DFT results

formula  symmetry  functional  result
Bi₂CoO₆  P321  r²SCAN+U  bismuth 6s occupation number per atom 1.3; occupied Bi 6s band centre relative to E_F -9.45 eV; bismuth 6p occupation number per atom 1.1; occupied Bi 6p band centre relative to E_F -5.09 eV; cobalt 3d occupation number per atom 7.1; occupied Co 3d band centre relative to E_F -2.96 eV
ZnFeO₃  P1̄  r²SCAN+U  zinc 3d occupation number per atom 9.9; DOS-weighted average of E − E_VBM over occupied Zn 3d states -4.76 eV; iron 3d occupation number per atom 5.6; DOS-weighted average of E − E_VBM over occupied Fe 3d states -5.67 eV; oxygen 2p occupation number per atom 5.1; DOS-weighted average of E − E_VBM over occupied O 2p states -3.09 eV
EuSbBS₄  Pnma  DFT (r2SCAN)  boron 2p occupation number per atom 2.3; sulfur 3p occupation number per atom 4.5; DOS-weighted average of E − E_VBM over occupied S 3p states -4.29 eV
Pd₅Ga₃  Pbam  DFT (r2SCAN)  palladium 4d occupation number per atom 9.3; occupied Pd 4d band centre relative to E_F -3.50 eV; gallium 4s occupation number per atom 1.1; occupied Ga 4s band centre relative to E_F -7.33 eV; gallium 4p occupation number per atom 2.0; occupied Ga 4p band centre relative to E_F -4.18 eV
Cr(SO4)2Br  C2/m  r²SCAN+U+rVV10  chromium 3d occupation number per atom 4.0; occupied Cr 3d band centre relative to E_F -2.86 eV; sulfur 3p occupation number per atom 1.2; occupied S 3p band centre relative to E_F -6.79 eV; bromine 4p occupation number per atom 4.7; occupied Br 4p band centre relative to E_F -1.13 eV
CaRh₂Ge₂  P4/nmm  DFT (r2SCAN)  rhodium 4d occupation number per atom 8.5; occupied Rh 4d band centre relative to E_F -2.88 eV; germanium 4s occupation number per atom 1.5; occupied Ge 4s band centre relative to E_F -9.26 eV; germanium 4p occupation number per atom 2.9; occupied Ge 4p band centre relative to E_F -3.64 eV
IrCuSn2  P-3m1  DFT (r2SCAN)  tin 5p occupation number per atom 2.6; occupied Sn 5p band centre relative to E_F -3.46 eV
Sc₄MgNi₅  P4/mmm  DFT (r2SCAN)  scandium 3d occupation number per atom 2.0; occupied Sc 3d band centre relative to E_F -2.20 eV; nickel 3d occupation number per atom 8.9; occupied Ni 3d band centre relative to E_F -2.01 eV
BiIn₃S₆  P2₁/m  r²SCAN+rVV10  sulfur 3p occupation number per atom 4.6; DOS-weighted average of E − E_VBM over occupied S 3p states -2.16 eV
Na4LaY3Te8  R-3m  r²SCAN+rVV10  tellurium 5p occupation number per atom 4.8; DOS-weighted average of E − E_VBM over occupied Te 5p states -1.69 eV
Ba₃PtAu₂  Cmmm  DFT (r2SCAN)  barium 5p occupation number per atom 6.0; occupied Ba 5p band centre relative to E_F -14.22 eV; platinum 5d occupation number per atom 9.5; occupied Pt 5d band centre relative to E_F -2.64 eV; gold 5d occupation number per atom 9.8; occupied Au 5d band centre relative to E_F -4.65 eV
ScMg₂Ga₆  P6/mmm  DFT (r2SCAN)  scandium 3d occupation number per atom 2.0; occupied Sc 3d band centre relative to E_F -1.88 eV; gallium 4s occupation number per atom 1.1; occupied Ga 4s band centre relative to E_F -6.78 eV; gallium 4p occupation number per atom 2.4; occupied Ga 4p band centre relative to E_F -3.81 eV